Ba2Sc2Au2Te3Se3 [Pm] by LAK (remark: doubtful: it includes the strain energy of another functional's geometry) -> E_mix (ref. BaScAuTe₃ and BaScAuSe₃, both P21/m) 60.43 meV per atom